r²SCAN predicts that an In atom (neighbours O at 2.04, 2.08, 2.12, 2.25 and 2.25 Å; nearest metal Zn at 3.03 Å; 4.82 Å from the defect) at an O vacancy holding one H (charge 0; as H on metal; the missing O was bonded to 2 In and 2 Zn; nearest metals In at 1.6 Å, In at 2.1 Å, Zn at 2.3 Å, Zn at 3.1 Å and Zn at 3.5 Å) in a-InGaZnO (In:Ga:Zn = 5:1:6) (remark: a learned potential made the glass; it may ionize in a larger cell; this form is never the stable one in HSE06) has a s-channel spin population in the atom's projector augmented-wave sphere of 0.003 electrons, an atomic p spin population (PAW sphere) of 0.002 electrons and a local d spin magnetization in the PAW sphere of 0.000 electrons.

LAK on r²SCAN geometries predicts that an H atom (neighbours Ga at 1.62 Å (which has 4 O), Ga at 1.80 Å (3 O); nearest O at 2.52 and 2.63 Å) at an O vacancy holding one H (charge 0; as H on metal; the missing O was bonded to 3 Ga and 1 Zn; nearest metals Ga at 1.6 Å, Ga at 1.9 Å, Ga at 2.0 Å, Zn at 2.6 Å and Ga at 3.5 Å) in amorphous Ga-Zn oxide (Ga:Zn = 5:1) (remark: a learned potential made the glass; this form is never the stable one in HSE06) has a s-channel spin population in the atom's projector augmented-wave sphere of 0.028 electrons.

r²SCAN predicts that an O atom (neighbours Ga at 1.83 Å (which has 3 O), Ga at 1.85 Å (4 O), Ga at 2.19 Å (4 O); 1.78 Å from the defect) at an O vacancy holding one H (charge 0; as H on metal; the missing O was bonded to 3 Ga; nearest metals Ga at 1.6 Å, Ga at 2.2 Å, Ga at 2.6 Å, Ga at 2.8 Å and Ga at 3.1 Å) in amorphous In-Ga oxide (In:Ga = 1:2) (remark: a learned potential made the glass; this form is never the stable one in HSE06) has a s-channel spin population in the atom's projector augmented-wave sphere of 0.006 electrons and an atomic p spin population (PAW sphere) of 0.082 electrons.

LAK on r²SCAN geometries predicts that an O atom (neighbours Ga at 1.89 Å (which has 3 O), Ga at 1.90 Å (5 O), Ga at 1.93 Å (5 O); 2.57 Å from the defect) at an O vacancy with one H 2.1 Å away (charge 0; as H on metal; the missing O was bonded to 3 Ga; the metals nearest to the vacant site are Ga at 1.7 Å, Ga at 2.2 Å, Ga at 2.4 Å, Ga at 3.2 Å and Ga at 3.4 Å) in amorphous In-Ga mixed oxide with a molar In-to-Ga ratio of 1:5 (remark: a learned potential made the glass; this form is never the stable one in HSE06) has a s-channel spin population in the atom's projector augmented-wave sphere of 0.007 electrons and an atomic p spin population (PAW sphere) of 0.067 electrons.

HSE06 on r²SCAN geometries gives an In atom (neighbours O at 2.12, 2.17, 2.17, 2.23, 2.32 and 2.53 Å; nearest metal In at 3.26 Å; 5.07 Å from the defect) at an O vacancy holding one H (charge 0; as H on metal; the missing O was bonded to 1 In and 2 Zn; nearest metals Zn at 1.9 Å, In at 2.2 Å, Zn at 2.2 Å, In at 2.8 Å and Zn at 3.1 Å) in a-InGaZnO (In:Ga:Zn = 2:1:3) (remark: a learned potential made the glass; it may ionize in a larger cell; this form is never the stable one in HSE06) a s-channel spin population in the atom's projector augmented-wave sphere of 0.003 electrons, an atomic p spin population (PAW sphere) of 0.000 electrons and a local d spin magnetization in the PAW sphere of 0.000 electrons.

LAK on r²SCAN geometries gives an O atom (neighbours Zn at 1.93 Å (which has 5 O), In at 2.09 Å (5 O), In at 2.12 Å (4 O), Zn at 2.36 Å (4 O); 4.39 Å from the defect) at an O vacancy holding one H (charge 0; as H on metal; the missing O was bonded to 3 In; nearest metals In at 2.0 Å, In at 2.2 Å, In at 2.3 Å, Zn at 3.1 Å and In at 3.1 Å) in amorphous-phase InGaZnO4 (remark: a learned potential made the glass; the structure isn't a minimum in HSE06; it may ionize in a larger cell; this form is never the stable one in HSE06) a s-channel spin population in the atom's projector augmented-wave sphere of 0.006 electrons and an atomic p spin population (PAW sphere) of 0.053 electrons.